First-principles data

Tl3NpSn2S6 in C2/m by r2SCAN+rVV10 → maximum integrated spin magnetization within an atomic sphere 2.93 μ_B
Ti4Nb4Ir in I4/mmm by r²SCAN → CIELAB lightness L* 82, CIE a* 1, colour coordinate b* 4, CIELAB chroma 4
Ba3OsO7 in P4/mbm by r²SCAN → electron effective mass in the ab plane 1.8 m0, electron effective mass along c 3.3 m0
Mg4Pd5In in P4/mmm by r²SCAN → volume per atom 16.1 Å3/atom
Nd5Bi3 in P63/mcm by r2SCAN+rVV10 → average Nd Bader charge 1.03 e, average Bi Bader charge -1.71 e
Sc2Zn16Sn in R3m by r²SCAN → V_zz at the Sn nucleus -18.2 ×10²¹ V/m², asymmetry parameter η of the Sn EFG tensor 0.00
Ba2PtSn2 in C2/m by r²SCAN → wavelength of the reflectance dip 610 nm, reflectance at the local minimum of the reflection spectrum 39 %
MgNiTi2O6 in R3 by r2SCAN+U → electron effective mass in the ab plane 6.9 m0, electron effective mass along c 24 m0